Simulation summary

| Compound | Space group | System | Theory | Remark | Result |
|---|---|---|---|---|---|
| hydroxylated ZrO2(-111) in the monoclinic phase, with 4.5 bridging OH/nm² | - | reaction [C4H9S]* + Ru(EtCp)2 → EtCp* + [C4H9S]Ru(EtCp) (Ru(EtCp)2 = bis(ethylcyclopentadienyl)ruthenium) at a full inhibitor layer of butanethiol (bound by BuSH + OH* → C4H9S* + H2O; 3.0 per nm²), 1.33 nm² cell | HSE06-D3(BJ)//r²SCAN+rVV10 | not checked against measurements | reaction energy (from the separated reactants to the separated products) 3.23 eV |
| titanium nitride | Fm-3m | [011] step on the (100) surface, unreconstructed, one layer high, from the vicinal (3 -1 1) surface with terraces 4.5 Å wide, second lowest-energy edge termination in PBEsol at midway chemical potentials, whose least coordinated atom is Ti with 3 neighbours, with 0.5 fewer N atoms per period than the crystal and its terraces would have | LDA on rescaled PBEsol geometries | such dipoles came out smaller than the few measured ones | step dipole moment per period (positive if it lowers the work function) -0.113 D |
| titanium disilicide | Fddd | one O atom captured by the Si monovacancy, O next to 1 Si and 2 Ti | DFT-r2SCAN | - | vibrational energy ħω of O in the fixed host (lowest of three modes) 33 meV; vibrational energy ħω of O in the fixed host (middle of three modes) 56 meV; vibrational energy ħω of O in the fixed host (highest of three modes) 70 meV |
| reaction 1.321 TaSi2(s) + TaBr5(g) → 0.4643 Ta5Si3(s) + 5/4 SiBr4(g) | - | - | RPBE//rev-vdW-DF2 | this method missed its lab check, putting depositions too far uphill | electronic reaction energy -0.04 eV; reaction free energy with each gas at 1 bar (200 °C) -0.16 eV; reaction free energy with each gas at 1 bar (300 °C) -0.18 eV; reaction free energy with each gas at 1 bar (400 °C) -0.20 eV |
| isolated He atom on unsupported monolayer MoS2 (1H phase) with one upper-surface S vacancy | - | - | transition-state theory on rev-vdW-DF2 on r²SCAN+rVV10 geometries | not checked against measurements; rough, by a factor of ten or more; no tunnelling | log10 of the rate of crossing the barrier through the sheet in s⁻¹ (per opening, from the gas at 1 bar, 25 °C) -80.7; log10 of the rate of crossing the barrier through the sheet in s⁻¹ (per opening, from the gas at 1 bar, 400 °C) -32.0 |
| Si(111) surface capped with one H per outermost atom and then modified by adding HCl at an areal density of 1.7 nm⁻² | - | recoil ejection of SiH2 from the surface, kick along the outward normal to the group SiH2 as a whole, which has 2 Si-Si bonds to the surface and whose Si lies 0.93 Å below the highest atom, 1.15 nm² cell at 0 K, one trajectory after a recoil of 6.658 eV | r²SCAN molecular dynamics | - | gain in potential energy (at 8.31 fs) 0.76 eV; gain in potential energy (at 17.41 fs) 2.17 eV; gain in potential energy (at 27.21 fs) 3.60 eV; gain in potential energy (at 41.74 fs) 4.80 eV; gain in potential energy (at 64.78 fs) 5.56 eV |
| surface reaction RhCl3(ads) + Al(ads) → RhCl2(ads) + AlCl(ads) on Al/Rh-terminated RhAl(110) | - | - | optB88-vdW//rev-vdW-DF2 | the same calculation in rev-vdW-DF2 missed its lab check; a lower minimum lies just before the saddle; no saddle was found on the path; the top lies below the separated reactants or products | energy of the proposed path's top above the separately adsorbed reactants -0.46 eV |
| amorphous mixed oxide of indium, gallium and zinc in the atomic proportions 2:1:2 | - | In atom (neighbours O at 2.14, 2.16, 2.16, 2.23 and 2.27 Å; H at 1.92 Å; nearest metal Zn at 3.08 Å; 1.92 Å from the defect) at an O vacancy holding one H (charge -1; as H on metal; the missing O was bonded to 2 In and 2 Zn; nearest metals Zn at 2.0 Å, In at 2.1 Å, In at 2.3 Å, Zn at 2.4 Å and Ga at 2.7 Å) | HSE06 ΔSCF on r²SCAN geometries | not checked against measurements; a learned potential made the glass; it may ionize in a larger cell; metals trap two of the electrons, and in HSE06 such forms are almost never as stable as charge +1; without the cell's charged background, about 0.2 eV higher per unit of positive charge | core-level In 3d binding-energy shift (relative to its element's mean in the defect-free film) 0.20 eV |
| hcp zirconium | - | r2SCAN structure | LAK + Boltzmann transport with a constant mean free path | the same calculation in r2SCAN missed its lab check | ordinary weak-field Hall coefficient at 295 K (negative if electron-like) (field along a) -2.61 ×10⁻¹⁰ m³/C; ordinary weak-field Hall coefficient at 295 K (negative if electron-like) (field along c) 0.581 ×10⁻¹⁰ m³/C; ordinary weak-field Hall coefficient at 295 K (negative if electron-like) (averaged over directions) -1.54 ×10⁻¹⁰ m³/C |
| Si-alloyed anatase TiO2 with 2 Si on the Ti sublattice per 8 formula units | - | one quasi-random cell, stress-free, space group C2/m, the ideal anatase cell's axes a ≤ b, single domain at 0 K and fixed strain | DFT-PBEsol | the same calculation in r2SCAN+rVV10 missed its lab check | mean static permittivity 30.9; static permittivity along a 34.2; static permittivity along b 34.6; static permittivity along c 23.8 |
| gaseous GeEtCl2 | - | name: dichloro(ethyl)germanium | ωB97M-V without VV10//ωB97X-D3(BJ) | not checked against measurements | mean static electronic polarizability 12.9 Å³ |
| [Ru(C6H4N3)(H2O)5]+ (solvent: water) | - | octahedral, singlet, ligand bound by 1 ring N; ligand, in any protonation state: benzotriazole | B3LYP-D4/C-PCM with 12 explicit outer waters | - | mean bond length from Ru to the ligand's ring N 1.995 Å; mean bond length from Ru to water 2.158 Å; number of hydrogen bonds donated to the outer waters 9; number of hydrogen bonds accepted from the outer waters 7 |
| subsurface oxygen occupying an interstitial position in Ir(111) | - | the most weakly bound atom of an adsorbed layer of 10.3 O atoms/nm² (6 per cell), with the others left on the surface, most stable site 2.15 to 4.3 Å deep | BEEF-vdW on rescaled rev-vdW-DF2 geometries | the same calculation in rev-vdW-DF2 missed its lab check on pure metals | energy relative to O on the surface 2.99 eV |
| O interstitial defect in amorphous InGaZnO4 | - | at a site where it rests at charge 0 as a peroxide ion, with O bonded to Ga at 1.86 Å, and O bonded to Zn at 2.01 Å, In at 2.15 Å | HISS | a learned potential made the glass; not checked against measurements, and a related check on crystals missed; a single hole may be bound too weakly; one site in one model | effective correlation energy U -0.96 eV |
| α-alumina | R-3c | complex formed by H in an interstitial position and an Al monovacancy (H_{i}–V_{Al}), charge 0, spin 1, about C1 symmetry, nucleus: O with 3 Al at 1.87 to 1.96 Å, 2.98 Å from the atom with the most spin | PBEsol on HSE06 geometries | the ground state is unsure | isotropic ¹⁷O hyperfine coupling a -11.7 MHz; axial ¹⁷O hyperfine coupling b (A∥ = a + 2b) -41.7 MHz; quadrupole coupling eQVzz/h of ¹⁷O -8.09 MHz; net spin on the atom (in its Voronoi cell) 0.554 electrons |
| the Σ75 (7-51)[11-2] symmetric tilt grain boundary in fluorite NiSi2 | - | - | DFT-r2SCAN | a lower structure may exist; may depend on the cell's size | radius of the largest interstitial hole, to the nearest nucleus 2.36 Å |
| bare Ag(111) | - | ordered monolayer of the carboxylic acid C9H18O2 (R-COOH → RCOO* + ½ H2, R = octyl), 4.63 molecules per nm², 1 per cell | BEEF-vdW on rev-vdW-DF2 geometries | this kind of calculation missed its lab check; such changes were mostly too negative | change in work function on coating -0.26 eV |
| the reactant complex of the gas-phase reaction Hf(CH3O)3Cp + Si(NH2)4 → Hf(NHSi(NH2)3)(CH3O)2Cp + CH3OH | - | singlet; second reactant: a molecular model of an amino group; surface modeled: silicon nitride | ωB97M-V//ωB97X-D3(BJ) | not checked against measurements | enthalpy at 298 K relative to the separated reactants -59.2 kJ/mol |
| single-atom Si adsorbate on the mixed Al+Ir termination of IrAl(110) | - | - | rev-vdW-DF2 | - | shortest bond from adsorbate Si to surface Ir 2.33 Å; shortest bond from adsorbate Si to surface Al 2.83 Å |
| reaction CHC* + O* → C2* + OH* on the Mo(110) surface | - | - | optB88-vdW//rev-vdW-DF2 | not checked against measurements | reaction energy (each species adsorbed separately) 0.97 eV |
| 6-cation-layer rutile (P42/mnm) TiO2(101) slab in vacuum | - | bare | HSE06 on r²SCAN+rVV10 geometries | not checked against measurements; the k-mesh can miss a band edge | electron affinity (from the bulk band edge, mean of both faces) 4.22 eV |
| gas-phase dissociative attachment (e + Co(CO)3 → CO + Co(CO)2⁻) | - | - | PBE0-D3(BJ)//ωB97X-D3(BJ) | not checked against measurements; a ground state's spin is unsure | thermochemical threshold energy at 0 K 0.55 eV |
| near-interface Ge dangling bond with three Ge back-bonds at GeO2/Ge(001) | - | 1.5 Å into the Ge from interface 2, total charge +1, reaction: Ge-H + H on an anion → bare Ge + H2 | DFT-HSE06 | one path at one site in one model; the reactants have a lower arrangement; not checked against measurements | forward barrier 0.93 eV |
| tetragonal (P42/nmc) ZrO2 with Mo on 12.5% of the cation sites and compensating vacancies on 6.25% of the cation sites | - | stress-free, one quasi-random Zr26Mo4O64 cell | DFT-r2SCAN | the same calculation in r2SCAN+rVV10 missed its lab check; the tetragonal cell is distorted, and is tetragonal only on average | energy relative to the polar Pca21 phase -3.1 meV per formula unit |